{"formula": "α-cristobalite SiO2(101) with 4.9 single silanols per nm²", "case": "reaction O-GaMe2* + H2O + H2O → O-GaMe(OH)* + CH4 + H2O (co-reactant's ligand exchange; following O-H* + GaMe3 → O-GaMe2* + CH4; the grafted Ga is bonded to one O and one OH of the surface), 1.63 nm² cell", "xc": "rev-vdW-DF2//r2SCAN+rVV10", "remark": "not checked against measurements", "ΔE_coads, both molecules before reaction, negative means bound [eV]": -1.48, "reaction energy from separated reactants to separated products [eV]": -1.09, "reaction energy excluding product desorption (separated reactants to adsorbed products) [eV]": -2.03, "combined desorption energy of both gas-phase products [eV]": 0.94}